Computed values

| formula | system | functional | remark | result |
|---|---|---|---|---|
| Al(dmap)(CH3)2 adsorbed on Al-terminated Ni2Al3(10-11) | dmap: 1-dimethylamino-2-propoxide | rev-vdW-DF2 | - | shortest bond from adsorbate Al to surface Al 3.13 Å; d(O_ads–Al_surf), shortest 1.91 Å; longest Al-C bond length in the adsorbate 1.99 Å; max. C-C bond length (adsorbate) 1.54 Å; d(Al–O) in the adsorbate 1.90 Å; d(C–O) in the adsorbate 1.46 Å |
| Al(N,N'-dimethylacetamidinate)I2 on Al-terminated NiAl(100) | Me-amd: N,N'-dimethylacetamidinate | rev-vdW-DF2 | a bond is so stretched that an adsorbate may be little more than its pieces | shortest bond from adsorbate Al to surface Al 2.44 Å; d(N_ads–Al_surf), shortest 2.03 Å; d(C_ads–Al_surf), shortest 2.07 Å; d(I_ads–Al_surf), shortest 2.70 Å; longest Al-N bond length in the adsorbate 1.97 Å; longest C-N bond length in the adsorbate 1.55 Å |